a 6-atom W cluster on monolayer h-BN, lowest flat-lying form | r2SCAN+rVV10 | r_min(W-W) within the cluster: 2.27 Å | shortest interatomic distance to N in the surface: 2.18 Å | Bader charge transfer from the cluster to the support (positive when the cluster loses electrons): 1.19 e | ms of the cluster (Hirshfeld, net): 1.7 μB | adhesion energy of the cluster to the support, without cluster relaxation energy (positive = attractive): 3.08 eV
substitutional In at the Co site 4.1 Å below the Al/Co-terminated CoAl(110) surface | BEEF-vdW on rescaled rev-vdW-DF2 geometries (remark: the same calculation in rev-vdW-DF2 missed its lab check on pure metals) | In_Co defect formation energy with chemical potentials from gas-phase InH3 minus 3/2 H2 for In and the ferromagnetic elemental solid for Co: 1.69 eV
pseudomorphic Os on Cu(110) | r2SCAN+rVV10 (remark: this method missed its lab check on wetting) | energy cost per atom of growing monolayer 3 from strain-free bulk metal: 1.02 eV
hydroxylated monoclinic HfO2(-111) surface (2.3 terminal OH/nm², 2.3 bridging OH/nm²), surface Hf atom (bonded to 6 O, and to Cl of the adsorbate; 1.9 Å below the adsorbate-free surface's top heavy atom; one of 2 alike) beside intact adsorbed TiCl4, coverage 0.76 per nm² | PBEsol ΔSCF on r2SCAN+rVV10 geometries (remark: its lab check passed, but had no case like this; a bond of the surface opens; less sure for a transition metal in a compound) | Hf 4f7/2 chemical shift referenced to the substrate's own Hf 4f7/2 line: 0.00 eV